DFT results

ZnKP (P-6m2) by GGA-PBEsol → calculated smallest direct gap 0.929 eV
SnKCsF6 (P312) by PBEsol0 → calculated smallest direct gap 8.524 eV
distorted-rutile NbO2 (I41/a) by vdW-DF3-opt1 → calculated smallest direct gap 0.555 eV
C22H14N2 (P21/c), at 6 GPa by HSE06+D3(BJ) → calculated smallest direct gap 2.572 eV
TiZrCa2O6 (P4/mmm) by HSE → calculated smallest direct gap 3.608 eV, median energy of the optical transitions 8.579 eV
Sr2GeO2S2 (C2/m) by HSE → calculated smallest direct gap 3.462 eV
C8H6N2S6 (P21/c), at 1 GPa by HSE06+D3 → calculated smallest direct gap 1.320 eV
GeSi13 (Cm), -0.8% uniaxial strain along [010] by HSE06@PBE → calculated smallest direct gap 1.282 eV
ZrTi3O8 (Pm), +1.2% uniaxial strain along [010] by HSE → calculated smallest direct gap 4.188 eV
LiScBaTe3 (P21/m) by LAK → calculated smallest direct gap 1.025 eV
BaSiO3 (P212121) by HSE → calculated smallest direct gap 6.423 eV
Ga2Hg3CdAg2S8 (P1), at 8 GPa by mTASK → calculated smallest direct gap 1.927 eV